| Formula | Symmetry | Theory | Result |
|---|---|---|---|
| Pd<sub>4</sub>S | P-42<sub>1</sub>c, no. 114 | HSE12 | electronic DOS in a window of about ±0.4 eV centered on the Fermi energy 0.326 states/eV per atom |
| Mn<sub>2</sub>PtNi<sub>9</sub> | P-3m1, no. 164 | SOGGA11 | electronic DOS in a window of about ±0.4 eV centered on the Fermi energy 1.446 states/eV per atom; spin polarization near E<sub>F</sub> -23.43 %; maximum local spin moment 3.421 μ_B; ΔE<sub>mix</sub> vs. Pm-3m MnNi<sub>3</sub> and Pm-3m PtNi<sub>3</sub> 6.288 meV atom⁻¹ |